Calculated properties

formula  space group  functional  remark  highest optical phonon frequency at Γ [cm⁻¹]
Ta₂W₄C₃N₃  P3m1  PET-OMat-S (machine-learned potential)  without LO-TO splitting  722